Calculated properties

Crystal & System & Theory & Remark & Calculated E$_{gap}$(Γ) for a sheet supercell of 68 atoms [eV] \\
\hline
one Se atom on free-standing monolayer h-BN, four-atom hole around one B (that B and its three neighbours removed) & in its as-landed position & HSE06-D3(BJ) on r²SCAN+rVV10 geometries & bonds of the sheet break open & 4.03 \\